Computed values

According to r2SCAN, an O atom (bonded to 1 In and 2 Ga; 3.31 Å from the defect) at an O vacancy holding two H (charge 0; as two H on metals; the missing O was bonded to 2 Ga and 1 Zn; nearest metals Ga at 1.9 Å, Zn at 2.1 Å, Ga at 2.2 Å, In at 3.4 Å and Ga at 3.7 Å) in amorphous InGaZnO4 of low density (5.24 g/cm³) (remark: such values missed their lab check; a learned potential made the glass) has a nuclear quadrupole coupling constant C_Q of ¹⁷O of 5.83 MHz and a η (EFG) of 0.34.